Calculated properties

| compound | space group | case | method | remark | result |
|---|---|---|---|---|---|
| GePt2SiTa2 | Pm, no. 6 | - | DFT-PBEsol | - | D(E) averaged from about 0.4 eV below to about 0.4 eV above E_F 0.335 states/eV per atom; arithmetic mean of the Voigt and Reuss shear moduli 83.61 GPa; Hill Young's modulus E_H 221.5 GPa; E_mix (ref. TaPtGe and TaPtSi, both P21/m) 8.126 meV per atom; ν (Hill average) 0.325; isotropic aggregate V_P 4.604 km s⁻¹ |
| SrPtGa6 intermetallic | P4/mmm, no. 123 | neutral point defect V_Pt, supercell size: 32 atoms | DFT-HSE06 | - | D(E) averaged from about 0.4 eV below to about 0.4 eV above E_F 0.249 states/eV per atom |
| LaPt2ZnSi | P4/nmm | Al substituting for Zn, 25% Al | SG4 | - | D(E) averaged from about 0.4 eV below to about 0.4 eV above E_F 0.685 states/eV per atom |
| lanthanum iron copper oxide (LaFe4Cu3O12) | Im-3, no. 204 | neutral point defect V_Fe, supercell size: 40 atoms | DFT-r2SCAN | doubtful: the cells may differ in a second way, such as a distortion that only some of them made, so their differences needn't come from the stated change | D(E) averaged from about 0.4 eV below to about 0.4 eV above E_F 0.209 states/eV per atom; spin polarisation in the vicinity of the Fermi level -37.34 %; net spin magnetisation per cell 20.26 Bohr magnetons; maximum spin magnetic moment on a single atom 3.832 Bohr magnetons |
| TiS | P63/mmc | Li substituting for Ti, 1 in 18 | r2SCAN+SOC | - | D(E) averaged from about 0.4 eV below to about 0.4 eV above E_F 0.657 states/eV per atom |
| hexagonal magnesium diboride | - | point defect Br_B, 1 out of 48 | BEEF-vdW | - | D(E) averaged from about 0.4 eV below to about 0.4 eV above E_F 0.199 states/eV per atom |
| Ti5Ni3 | P4/mmm | - | DFT (LDA) | - | D(E) averaged from about 0.4 eV below to about 0.4 eV above E_F 1.097 states/eV per atom |
| YScIr intermetallic | P31m, no. 157 | - | SOGGA | - | D(E) averaged from about 0.4 eV below to about 0.4 eV above E_F 1.031 states/eV per atom |